amorphous HfO2 surface with an OH density of 6.7 nm⁻², reaction O-H* + LaCp3 → O-La(C5H5)2* + CpH (LaCp3 = tris(cyclopentadienyl)lanthanum), 1.19 nm² cell, gas at 10 Pa / transition-state theory on r²SCAN+rVV10 (remark: this method missed its lab check on sticking probabilities; one patch of a glass that a learned potential made) / log10 of the net rate per site in s⁻¹, ignoring competing reactions (150 °C) 4.1 / log10 of the net rate per site in s⁻¹, ignoring competing reactions (250 °C) 4.1 / log10 of the net rate per site in s⁻¹, ignoring competing reactions (350 °C) 4.1 / log10 of the net rate per site in s⁻¹, ignoring competing reactions (450 °C) 4.0
clean TiN(100), Mo(CO)6 adsorbed on a full inhibitor layer of ethanol (bound by EtOH → C2H5O* + ½ H2; 6.7 per nm²), 1.78 nm² cell / rev-vdW-DF2//r²SCAN+rVV10 (remark: not checked against measurements; its electronic state is in doubt) / molecular adsorption energy (negative if bound) -0.27 eV